{"compound": "ZrPdSi", "space_group": "Pnma", "system": "vanadium on the zirconium site, 1-in-8 replacement", "method": "PBEsol", "substitution energy [eV]": 1.90}
{"compound": "(110)-oriented VNi2Al3 surface", "space_group": "P4/mmm", "system": "7.8 Å thick layer", "method": "rMS-RPBEl", "remark": "doubtful: it includes the strain energy of another functional's geometry", "surface energy [J/m2]": 1.89}
{"compound": "MgHg3ZnTe5", "space_group": "Cm", "system": "neutral missing tellurium atom (v_Te) (site 4 of 5), simulation box of 30 atoms", "method": "HISS", "calculated widest gap near the Fermi level [eV]": 0.922, "calculated gap between filled and empty levels [eV]": 0.922}
{"compound": "Zn3SSeTe", "space_group": "Pm", "method": "HSE06", "calculated widest gap near the Fermi level [eV]": 1.976, "calculated gap between filled and empty levels [eV]": 1.976}
{"compound": "Zr4InN2", "space_group": "Cmcm", "method": "HISS", "density of states within about 0.4 eV of the Fermi level [states/eV per atom]": 0.291}
{"compound": "Ga4N3As", "space_group": "Pm", "system": "neutral missing nitrogen atom (v_N) (site 4 of 6), simulation box of 32 atoms", "method": "r²SCAN+rVV10+SOC", "density of states within about 0.4 eV of the Fermi level [states/eV per atom]": 0.108}
{"compound": "TaSe4", "space_group": "P4/mcc", "method": "PBEsol", "volume [Å³/atom]": 22.1}
{"compound": "(100)-oriented NbMoO4 surface", "space_group": "I-4m2", "system": "6.0 Å thick layer", "method": "r2SCAN", "work function [eV]": 4.01}